First-principles data

## monoclinic ordered In₀.₅Ga₀.₅Se₀.₅Te₀.₅ (space group No. 8)
HSE06@PBE results
calculated electronic band gap: 0.66 eV

## monoclinic molybdenum sulfide (MoS₂) (space group No. 8)
HSE06@PBE results
calculated electronic band gap: 1.28 eV

## orthorhombic cadmium tin oxide (Cd₂SnO₄) (space group No. 55), (010) face, 14.9 Å thin film
DFT-LDA results
calculated electronic band gap: 0.64 eV

## Al2PAs (space group R3m), (11-20) surface, 15.8 Å film
DFT (r2SCAN) results
calculated electronic band gap: 1.38 eV